gas-phase dissociative ionization e⁻ + ZnMe(OH) → ZnMe + OH⁺ + 2 e⁻
functional: ωB97M-V//ωB97X-D3(BJ)
remark: not checked against measurements
0 K thermochemical limit for the reaction: 17.34 eV

CH3C(CH)CH adsorbate on the Al/Sc-terminated Al3Sc(111) facet
functional: rev-vdW-DF2
remark: this method missed its lab check
energy of formation from CH4(g) and H2(g): 3.08 eV

a-Si2N2O, reaction Si-O + HCl → Si-Cl + H-O of one molecule with one Si-O bond, in the final state after cleaving one typical 1.64 Å bond of a 126° Si–O–Si bridge, attacked Si center with 1 O and 3 N ligands, leaving O linked to 2 Si
functional: r²SCAN+rVV10
remark: a learned potential made the glass; other bonds change too
net Bader charge of the silicon atom under attack: 3.02 e
leaving O Bader charge: -1.50 e
net Bader charge on the reacting molecule's Cl: -0.77 e
QTAIM charge of the transferred H atom: 0.66 e

the gas-phase ion-pair formation e⁻ + SiF2(OtBu) → SiF(OtBu)⁺ + F⁻ + e⁻
functional: r²SCAN-D4//ωB97X-D3(BJ)
remark: not checked against measurements
0 K thermochemical limit for the reaction: 10.24 eV

gaseous Co(NH2)2, name: diamidocobalt
functional: ωB97M-V//ωB97X-D3(BJ)
remark: not checked against measurements; spin-contaminated
vertical ionization energy: 8.34 eV

amorphous InGaZnO4 with 6.9 OH per nm², surface Zn atom (bonded to 4 O; 2.6 Å below the adsorbate-free surface's top heavy atom) beside the adsorbed product of the step O-ZrCl3* + H2O → O-ZrCl2(OH)* + HCl (earlier: ZrCl4 binds at O-H and loses Cl as HCl), coverage 0.86 per nm²
functional: PBEsol ΔSCF on r²SCAN+rVV10 geometries
remark: its lab check passed, but had no case like this; one small patch, and a learned potential made the glass; the surface is metastable, as it has a lower form; its calibration, in a metal, may not carry over; the product may have lower forms
BE(Zn 2p3/2) relative to E_vac of the surface prior to adsorption (single-line experimental calibration): 1025.77 eV

amorphous In-Ga-Zn oxide (In:Ga:Zn = 2:1:1), Ga atom (bonded to 4 O at 1.80 to 1.89 Å), defect-free, quenched sample 3
functional: LAK on r²SCAN geometries
remark: such values missed their lab check; a learned potential made the glass
⁷¹Ga QCC (C_Q): 18.4 MHz

ZrAl [No. 63], Zr randomly substituted for Al, 12% of Al sites, equivalent to 6.2 per 100 total lattice sites
functional: LDA on PBEsol geometries
electronic density of states at the Fermi energy, N(EF): 0.76 states/(eV atom)

gas-phase dissociative electron attachment e⁻ + PH2(OMe) → PH2 + OCH3⁻
functional: CCSD(T)//ωB97X-D3(BJ)
remark: not checked against measurements
0 K thermochemical limit for the reaction: 1.84 eV

the gas-phase dissociative electron attachment e⁻ + PtCl2(CO) → PtCl(CO)⁻ + Cl
functional: ωB97M-V//ωB97X-D3(BJ)
remark: not checked against measurements
0 K thermochemical limit for the reaction: -0.93 eV

alpha-quartz SiO2 [P3221], interstitial Cu, charge 0, spin 1/2, about C2 symmetry, nucleus: O with 2 Si at 1.61 to 1.62 Å, 3.01 Å from the atom with the most spin, mean of 2 alike
functional: HSE
remark: this charge is never the stable one
¹⁷O isotropic hyperfine coupling constant: -6.26 MHz
¹⁷O dipolar hyperfine coupling T (A∥ = a_iso + 2T): -0.45 MHz
¹⁷O nuclear quadrupole coupling e²Qq/h: -5.34 MHz
electric field gradient asymmetry parameter: 0.35
integrated spin magnetization in the atom's Voronoi volume: 0.006 electrons
local s-channel spin population (PAW-sphere projection): 0.001 electrons

gas-phase dissociation Sn(OH)(dmap) → Sn(OH) + dmap, dmap: 1-dimethylamino-2-propoxo
functional: B2GP-PLYP-D3(BJ)//ωB97X-D3(BJ)
remark: not checked against measurements
bond dissociation energy D_0: 4.38 eV

otherwise clean Si(001)-2×1, with its top layer of Ge, reaction CH(CH3)2* → H* + C3H6(g) (β-hydride elimination; the group's β H atom goes to a surface Ge atom that is two bonds from its site) at the two atoms of one dimer (Ge-CH(CH3)2 and Ge-H), 2.36 nm² supercell
functional: rev-vdW-DF2//r²SCAN+rVV10
remark: not checked against measurements; a state with two lone dangling bonds may have a lower, spin-polarized form
reaction energy ΔE with the products at infinite separation: 1.97 eV
reaction energy (to the adsorbed products, before desorption): 1.03 eV
desorption energy of the gas-phase product: 0.94 eV

the reactant complex of the gas-phase abstraction RhH(CO)4 + H → Rh(CO)4 + H2, doublet
functional: ωB97X-D3(BJ)
rhodium–hydrogen distance for the bond that the reaction cleaves: 1.58 Å
Mayer bond order of the reaction's scissile Rh–H bond: 0.78
H–H distance (bond formed in the reaction): 3.22 Å
Mayer bond index for the H-H bond formed by the reaction: 0.00

gaseous TaCl2Br, name: bromodichlorotantalum
functional: binary-encounter-Bethe (BEB) theory on Hartree-Fock orbitals with an ωB97M-V threshold
remark: not checked against measurements; Hartree-Fock's electronic state may differ from DFT's; a ground state's spin is unsure
kiz (Maxwellian, Te = 2 eV): 4.6e-16 m³/s
kiz (Maxwellian, Te = 3 eV): 3.4e-15 m³/s
kiz (Maxwellian, Te = 5 eV): 2.1e-14 m³/s
kiz (Maxwellian, Te = 10 eV): 1.1e-13 m³/s

amorphous Al2O3 with 7.2 OH/nm², reaction Mo(cht)(CO)3 → Mo(cht)(CO)2* + CO (Mo(cht)(CO)3 = tricarbonyl(cycloheptatriene)molybdenum) at a full inhibitor layer of acetylacetone (enol) (bound by Hacac + OH* → C5H7O2* + H2O; 3.6 per nm²), 1.11 nm² periodic slab, gas held at 10 Pa
functional: transition-state theory on rev-vdW-DF2//r²SCAN+rVV10
remark: not checked against measurements; a surface atom is drawn up, over an unknown barrier; an unconfirmed saddle; one patch of a glass that a learned potential made; the slab has a lower form; with estimated vibrations
base-10 logarithm of the per-site net rate in s⁻¹ at 150 °C, assuming no competing reactions: -28.5
base-10 logarithm of the per-site net rate in s⁻¹ at 250 °C, assuming no competing reactions: -23.5
base-10 logarithm of the per-site net rate in s⁻¹ at 350 °C, assuming no competing reactions: -20.0